Computed values

cubic Rb$_2$LiDyBr$_6$ (space group Fm$\bar{3}$m, no. 225) / a search for other structures (r2SCAN+rVV10, from learned potentials' guesses) / height above the crystal of the lowest other structure that a search finds -10 meV per atom
trigonal HfAl$_4$C$_4$ (space group P$\bar{3}$m1, no. 164) / a search for other structures (r2SCAN, from learned potentials' guesses) / height above the crystal of the lowest other structure that a search finds 16 meV per atom
orthorhombic SiSe (space group Cmc2$_1$, no. 36) / a search for other structures (r2SCAN+D4, from learned potentials' guesses) / height above the crystal of the lowest other structure that a search finds 17 meV per atom